Simulation summary

K2Ag4S3 (C2/m)
functional: DFT (r2SCAN)
average bond length from K to its 13 closest atoms: 3.486 Å